| compound | symmetry | functional | remark | result |
|---|---|---|---|---|
| triclinic CoP4O11 | P-1 | r2SCAN+U | - | E_form -2.23 eV/atom |
| monoclinic RhY6P2Se3 | C2/m | r²SCAN | - | EFG tensor eigenvalue Vzz for Rh 3.09 ×10²¹ V/m²; rhodium electric field gradient (EFG) asymmetry parameter 0.26; EFG tensor eigenvalue Vzz for P 0.47 ×10²¹ V/m²; phosphorus electric field gradient (EFG) asymmetry parameter 0.18 |
| rhombohedral Pt4Tm3 | R-3 | r²SCAN | - | stiffness coefficient c11 168 GPa; stiffness coefficient c12 114 GPa; stiffness coefficient c13 103 GPa; stiffness coefficient c33 222 GPa; stiffness coefficient c44 36.6 GPa; stiffness coefficient c14 2.2 GPa |
| TbCoSi3 | I4mm | r²SCAN | - | mean Bader effective charge QB of Tb 1.59 e; mean Bader effective charge QB of Co -1.12 e; mean Bader effective charge QB of Si -0.16 e |
| trigonal IrNiBaO6 | P312 | r2SCAN+U | - | stiffness coefficient c11 195 GPa; stiffness coefficient c12 90.3 GPa; stiffness coefficient c13 65.7 GPa; stiffness coefficient c33 137 GPa; stiffness coefficient c44 35.3 GPa; stiffness coefficient c15 -15.8 GPa |
| orthorhombic RuMg2H4 | Cmcm | r²SCAN | - | dE_g/dP -0.5 meV/GPa; computed derivative of the band gap with respect to ln V 0.04 eV; computed change in the smallest direct energy gap per unit volumetric strain -0.94 eV; bulk modulus B 69.9 GPa |
| rhombohedral Cs2PbTe2O6 | R-3m | r²SCAN | - | mean Bader effective charge QB of Cs 0.88 e; mean Bader effective charge QB of Pb 1.42 e; mean Bader effective charge QB of Te 2.14 e; mean Bader effective charge QB of O -1.24 e |
| trigonal PdZn2K3F9 | P-3m1 | r²SCAN | - | conduction-band effective mass 3.00 m₀ |
| orthorhombic Am2CuCsSe4 | Cmcm | r2SCAN+rVV10 | - | dNN(Cu–Se) 2.42 Å; dNN(Am–Se) 2.88 Å; dNN(Cs–Se) 3.46 Å |
| orthorhombic Ru2Cs4OCl10 | Pbca | r2SCAN+rVV10 | - | EFG tensor eigenvalue Vzz for Ru 10.0 ×10²¹ V/m²; ruthenium electric field gradient (EFG) asymmetry parameter 0.14; absolute value of eQV_zz/h at the ruthenium nucleus 112 MHz; highest nuclear quadrupole resonance frequency of ruthenium 33.4 MHz; EFG tensor eigenvalue Vzz for O -0.82 ×10²¹ V/m²; oxygen electric field gradient (EFG) asymmetry parameter 0.22 |
| monoclinic In2Au4Si | P21/m | r²SCAN | - | density of states at the Fermi energy including spin-orbit interaction 0.31 per eV per atom |
| orthorhombic PtCoMg4La2 | Amm2 | r²SCAN | - | E_form -0.38 eV/atom |
| triclinic C9H10EuNO12 | P-1 | r2SCAN+rVV10 | - | stiffness coefficient c44 19.4 GPa; stiffness coefficient c55 17.1 GPa; stiffness coefficient c66 8.9 GPa; stiffness coefficient c14 6.7 GPa; stiffness coefficient c15 1.1 GPa; stiffness coefficient c16 4.6 GPa |
| triclinic C12H6F2N2O2 | P-1 | r2SCAN+rVV10 | - | E_form -0.28 eV/atom |
| orthorhombic AgSr2F8 | Immm | r²SCAN | - | average Bader volume of Ag 13.5 Å³; average Bader volume of Sr 15.6 Å³; average Bader volume of F 12.5 Å³ |
| Tl2BaPuCl8 | P2/m | r2SCAN+rVV10 shifted to the HSE06 gap | - | static refractive index n(0) 2.13; electronic contribution to the dielectric constant 4.53; optical constant n at 589 nm 2.01; optical anisotropy Δn in the long-wavelength limit 0.104; Δn(589 nm) 0.130; photon energy hν at the 1 per micron onset of direct absorption 1.07 eV |
| monoclinic RhHo2Ge2 | C2/m | r²SCAN | - | G-modulus 57.2 GPa; Young's modulus of elasticity 145 GPa; lateral contraction ratio ν 0.27; mass per unit volume 9.51 g cm⁻³; bulk modulus B 105 GPa; universal anisotropy index A^U 0.12 |
| Mg4CuAu2 | R-3m | r²SCAN | - | position of the reflectivity dip 500 nm; R at the reflectance dip 63 % |
| tetragonal Rh2SmSi2 | I4/mmm | r²SCAN | - | volume 16.6 Å³/atom |
| NiRhIr | C2/m | r²SCAN | - | bulk modulus 266 GPa |
| triclinic C2H5Cd2N5O8S2 | P-1 | r2SCAN+rVV10 | - | conduction-band effective mass 0.67 m₀ |
| hexagonal Al3Rh2RuSc3 | P-62m | r²SCAN | - | ε2 at 3 eV excluding the intraband (Drude) term 16; ε2 at 5 eV excluding the intraband (Drude) term 8.8 |
| tetragonal Zn2Sc2Y | P4/mbm | r²SCAN | - | Y 4d partial density of states at the Fermi level per eV per Y atom 0.79; Sc 3d partial density of states at the Fermi level per eV per Sc atom 0.85; Zn 3d partial density of states at the Fermi level per eV per Zn atom 0.013 |
| triclinic VCu2Ba2F12 | P-1 | r2SCAN+U | - | average Bader volume of Ba 23.6 Å³; average Bader volume of Cu 8.7 Å³; average Bader volume of V 6.4 Å³; average Bader volume of F 13.2 Å³ |
| cubic UGaBa2O6 | Fm-3m | HSE | - | computed band gap 4.02 eV |
| hexagonal Tl2TcSc6 | P-62m | r²SCAN | - | ε2 at 0.5 eV excluding the intraband (Drude) term 69; ε2 at 0.75 eV excluding the intraband (Drude) term 45; ε2 at 1 eV excluding the intraband (Drude) term 32; ε2 at 1.25 eV excluding the intraband (Drude) term 25; ε2 at 1.5 eV excluding the intraband (Drude) term 20; ε2 at 2 eV excluding the intraband (Drude) term 11 |
| triclinic C21H17ClFN3O2 | P1 | r2SCAN+rVV10 | - | EFG tensor eigenvalue Vzz for Cl 34.9 ×10²¹ V/m²; chlorine electric field gradient (EFG) asymmetry parameter 0.14; absolute value of eQV_zz/h at the chlorine nucleus 68.9 MHz; highest nuclear quadrupole resonance frequency of chlorine 34.6 MHz; EFG tensor eigenvalue Vzz for F 27.3 ×10²¹ V/m²; fluorine electric field gradient (EFG) asymmetry parameter 0.20 |
| monoclinic Pt3NiHf4 | Pm | r²SCAN | - | occupation n_5d per Hf atom 3.0; band center ε_5d − EF of occupied Hf states -2.83 eV; occupation n_3d per Ni atom 8.8; band center ε_3d − EF of occupied Ni states -2.17 eV; occupation n_5d per Pt atom 8.8; band center ε_5d − EF of occupied Pt states -4.35 eV |
| orthorhombic InLiFr2Sb2 | Ibam | r2SCAN+rVV10 | - | average Bader volume of Fr 45.7 Å³; average Bader volume of Li 4.5 Å³; average Bader volume of In 24.9 Å³; average Bader volume of Sb 51.4 Å³ |
| trigonal CrLuPoO6 | P-31c | r2SCAN shifted to the HSE06 gap | - | computed absorption threshold measured from the band-gap energy 0.17 eV; photon energy hν at the 10 per micron onset of direct absorption 2.20 eV; direct absorption coefficient at 589 nm 4.2 per μm; limiting efficiency of a 0.5-micrometre-thick solar cell based on the direct absorption spectrum 20.0 % |
| monoclinic Na3ErP2O8 | C2/m | HSE | 4f levels left out | computed minimum direct energy gap 6.70 eV |
| tetragonal GaPd2Zr2Sb | I-42d | r²SCAN | - | ratio of bulk modulus to shear modulus 2.25; speed of longitudinal sound waves 5.12 km/s; shear-wave speed cs 2.70 km/s; Debye sound velocity vD 3.02 km/s; characteristic Debye temperature Θ 329 K; κL,min 0.78 W/m·K |